Formula & Symmetry & Functional & Remark & Result \\
\hline
YAg$_8$Ga$_4$ & I4/mmm, no. 139 & r²SCAN & - & plasma frequency 4.95 eV; rms Fermi velocity 7.37 ×10⁵ m/s; resistivity times mean free path 15.7 ×10⁻¹⁶ Ω m²; lowest plasma frequency 4.54 eV; highest plasma frequency 5.67 eV; resistivity times mean free path along best axis 12.8 ×10⁻¹⁶ Ω m² \\
Y2CH2 & P-3m1 & r²SCAN & metallic, and in good metals electrons carry most of the heat & bulk over shear modulus 1.40; longitudinal sound speed 6.51 km/s; transverse sound speed 3.94 km/s; mean sound speed 4.35 km/s; Debye temperature 538 K; minimum lattice thermal conductivity 1.4 W/(m K) \\
Gd3Co4Sn13 & Pm-3n & r²SCAN & metallic, and in good metals electrons carry most of the heat & bulk over shear modulus 1.87; longitudinal sound speed 4.20 km/s; transverse sound speed 2.35 km/s; mean sound speed 2.61 km/s; Debye temperature 280 K; minimum lattice thermal conductivity 0.64 W/(m K) \\
UNa₄Te₅ & I4/m & r²SCAN+rVV10 & - & sizes of spin moments (with spin-orbit coupling, U) 1.56 μB \\
GeAs$_2$O$_7$ & P$\bar{1}$, no. 2 & r²SCAN & - & elastic constant (C24) 0.6 GPa; elastic constant (C25) 13.9 GPa; elastic constant (C26) -10.7 GPa; elastic constant (C34) 13.2 GPa; elastic constant (C35) -10.4 GPa; elastic constant (C36) -13.9 GPa \\
NbRh$_2$ & Pnma, no. 62 & r²SCAN & - & mean Bader basin volume (Nb) 12.5 Å³; mean Bader basin volume (Rh) 16.3 Å³ \\
Sr4Bi2O & I4/mmm & r²SCAN+rVV10 & - & hole mass (in the ab plane) 0.30 m_e; hole mass (along c) 1.3 m_e \\
V$_3$FeRu$_4$ & R$\bar{3}$m, no. 166 & r²SCAN & - & elastic constant (C11) 388 GPa; elastic constant (C12) 194 GPa; elastic constant (C13) 177 GPa; elastic constant (C33) 403 GPa; elastic constant (C44) 98.8 GPa; elastic constant (C14) -15.5 GPa \\
Rb$_2$V$_4$O$_9$ & P4$_2$/m, no. 84 & r²SCAN+U & - & hole mass (in the ab plane) 11 m_e \\
ZnIn2CrO6 & P1 & r²SCAN+U & - & gap slope with pressure -10.7 meV/GPa; calculated gap slope with log volume 1.52 eV; log moment slope with log volume 0.28; hydrostatic bulk modulus 142 GPa \\
Cs3PrAc2Te6 & C2/m & r²SCAN+rVV10 shifted to the HSE06 gap & - & refractive index at 589 nm (perpendicular to the ab plane) 2.48; refractive index at 589 nm (along b) 2.65; refractive index at 589 nm (along a) 2.65 \\
Sc$_2$MoMn & P4mm, no. 99 & r²SCAN & - & states at the Fermi level 0.97 per eV per atom \\